Computed values

compound & system & functional & remark & result \\
\hline
reaction Ru(CH2CHCHCH2)(PhEt)* + O* → Ru(CH2CHCHCH2)* + cyclo[C(CH2CH3)(O)CHCHCHCHCH]* on Ru(0001) & PhEt: ethylbenzene & optB88-vdW//rev-vdW-DF2 & this method puts whole depositions too far uphill & energy of reaction with all species adsorbed separately 0.42 eV \\
amorphous mixed oxide of indium, gallium and zinc in the atomic proportions 1:1:4 & In atom (bonded to 5 O; to 6 O without the defect; 2.55 Å from the defect) at an O vacancy (charge +2; the missing O was bonded to 1 In and 3 Zn; nearest metals Zn at 2.4 Å, Zn at 2.4 Å, Zn at 2.4 Å, In at 2.6 Å and Zn at 3.1 Å) & LAK on r2SCAN geometries & such values missed their lab check, which had only other elements; a learned potential made the glass; includes a lasting rearrangement of the glass; the sign means little, as η is near 1 & ¹¹⁵In nuclear quadrupole coupling constant (C_Q) 148 MHz \\
3C-SiC crystal (F-43m) with 1.5×10²¹ arsenic atoms per cubic centimeter incorporated on 3.12% of its silicon sites & periodic array of neutral dopants, at the undoped r2SCAN lattice, no spin-orbit coupling & DFT-r2SCAN & not checked against measurements & electron Fermi energy referenced to the conduction band edge 0.632 eV \\
bare Ge(100) p(2×2) surface with tilted dimers & Cl atom (bonded to Mo) of intact adsorbed MoO2Cl2, coverage 0.78 per nm² & PBEsol ΔSCF on r2SCAN+rVV10 geometries & its lab check passed, but had no case like this; less sure, as electrons probably drifted into a level that the hole pulls down & Cl 2p3/2 core ionization energy (relative to the vacuum level of the surface with no adsorbate, calibrated using one experimental peak) 203.31 eV \\
decomposition of adsorbed CCC to adsorbed C2 and adsorbed atomic carbon over the Si-terminated (011) surface of MnP-structured RhSi (lattice constants b < a < c) & - & optB88-vdW//rev-vdW-DF2 & the same calculation in rev-vdW-DF2 missed its lab check & forward barrier Ea,fwd, referenced to the adsorbed reactant 2.23 eV \\
barium-doped ZrO2 in the polar Pca2_1 phase, Ba on 3.12% of cation sites with compensating V_O on 1.56% of O sites & (111) film at +1% biaxial strain, one quasi-random Zr31BaO63 cell, uniform polarization reversal with oxygen crossing the cation planes, through Pbcm & r2SCAN+rVV10 & not checked against measurements & ferroelectric switching barrier 132.5 meV per formula unit; reaction energy of polarization switching, E_final − E_initial, without dopant rearrangement 1.6 meV per formula unit; ½ΔP on switching, c-axis component 65.2 μC/cm2; OOP spontaneous polarization 37.5 μC/cm2 \\
Sr adatom on porous free-standing graphene lacking one six-atom ring, with 6 in-plane O atoms taking the place of the rim atoms & where it lands & r2SCAN+rVV10 & the spin state depends on the k-mesh & Sr magnetic moment (Hirshfeld) 0.45 Bohr magnetons; net spin moment 0.79 Bohr magnetons \\
gas-phase reaction TiCp(NEt2)3 → TiCp(NEt2)2 + NEt2 & - & a collision-limit estimate on r2SCAN-D4//PBE0-D3(BJ) & not checked against measurements & common logarithm of an upper bound on the high-pressure-limit rate constant in s⁻¹ at 200 °C -6.5; common logarithm of an upper bound on the high-pressure-limit rate constant in s⁻¹ at 300 °C -1.7; common logarithm of an upper bound on the high-pressure-limit rate constant in s⁻¹ at 400 °C 1.7 \\
gas-phase reaction WO2F2 → WOF2 + O & - & PBE0-D3(BJ) & not checked against measurements & heat of reaction, ΔH, at 298 K 677.9 kJ/mol; reaction entropy at 298 K and 1 bar 150 J/(mol K) \\
clean a-HfO2 & etch step *Hf + *OH + HBr(g) → *Hf-Br + H2O(g) (HBr turning OH into H2O; once the site has reacted with 1 HBr), 1.19 nm² cell & r2SCAN+rVV10 & one patch of a glass that a learned potential made & zero-point energy correction to the activation barrier, relative to the adsorbed state -0.04 eV; ZPE correction to the transition-state energy (vs. separated reactants) 0.00 eV; zero-point energy contribution to the adsorption energy prior to reaction 0.05 eV; zero-point contribution to the reaction energy with reactants and products both at infinite separation 0.05 eV \\
decomposition of the NH adsorbate to H and N adatoms on silicon-terminated Mo3Si(110) & - & harmonic transition-state theory on optB88-vdW//rev-vdW-DF2 & the same calculation in rev-vdW-DF2 missed its lab check on barriers & base-10 logarithm of the forward reaction rate constant in s⁻¹ at 200 °C -0.8; base-10 logarithm of the forward reaction rate constant in s⁻¹ at 300 °C 1.7; base-10 logarithm of the forward reaction rate constant in s⁻¹ at 400 °C 3.4; common logarithm of the rate constant of the back reaction in s⁻¹ per site, at 300 °C and unit coverages 7.7 \\
β-gallium oxide & complex of N at the O position and N at the O position (N_O–N_O), charge +1, spin 1/2, on the O site with 3 Ga at a mean 1.87 Å and the O site with 3 Ga at a mean 1.87 Å, about C2h symmetry, nucleus: Ga with 6 O at 1.93 to 2.08 Å, 3.74 Å from the atom with the most spin, mean of 4 alike & DFT-HSE06 & this charge is never the stable one; the isotropic part lacks core polarization & ⁶⁹Ga isotropic hyperfine coupling -4.37 MHz; ⁶⁹Ga anisotropic hyperfine parameter b (A∥ = a + 2b) 0.38 MHz \\
gas-phase dissociative ionization e⁻ + SnMe3F → SnMe2F + CH3⁺ + 2 e⁻ & - & ωB97M-V//ωB97X-D3(BJ) & not checked against measurements & thermochemical onset at 0 K 12.71 eV \\
isolated W adatom on W(110) with 0.25 ML of Ru substituted into the surface layer & - & RPBE & the same calculation in r2SCAN+rVV10 missed its lab check on metal adatoms; the added element's arrangement is assumed & adsorption energy relative to the free atom (negative = bound) -6.356 eV \\
Si dangling bond backed by two C and one N near the nitrided SiO2/4H-SiC(11-20) interface & 0.6 Å into the 4H-SiC from interface 2, total charge +1, reaction: Si-H + H on an anion → bare Si + H2 & r2SCAN + harmonic transition-state theory & one path at one site in one model; only H's modes are counted; no tunnelling; the same calculation in HSE06 missed its lab check & kr,H/kr,D at 125 °C 2.1; kr,H/kr,D at 400 °C 2.0 \\
bare amorphous InGaZnO4 & Si atom (bonded to H and 3 C) of intact adsorbed SiHMe3, coverage 0.86 per nm² & r2SCAN ΔSCF on r2SCAN+rVV10 geometries & its lab check passed, but had no case like this; one small patch, and a learned potential made the glass; at best metastable, as a reacted form is lower & Si 2p3/2 core ionization energy (relative to the vacuum level of the surface with no adsorbate, calibrated using one experimental peak) 106.62 eV \\